Pb2MgSeTe2 (space group I4mm), (110) surface, 12.6 Å film
functional: HSE06@PBE
EA: 3.69 eV

HfSiO4 (space group I41/amd), (110) surface, 9.3 Å film
functional: PBE0@PBE
EA: 2.51 eV